Computed values

| crystal | system | functional | remark | smallest-magnitude principal value of the ⁸⁹Y hyperfine tensor [MHz] | ⁸⁹Y principal hyperfine coupling constant (intermediate in magnitude) [MHz] | ⁸⁹Y HFC principal value (largest in magnitude) [MHz] |
|---|---|---|---|---|---|---|
| cubic O3Y2 | Sb_Y, charge -3, spin 1/2, on the Y site with 6 O at a mean 2.28 Å, about C2 symmetry, nucleus: Y with 6 O at 2.15 to 2.36 Å, 3.67 Å from the atom with the most spin, mean of 2 alike | HSE06 | this charge is never the stable one; the isotropic part lacks core polarization | -1.96 | -1.98 | -4.45 |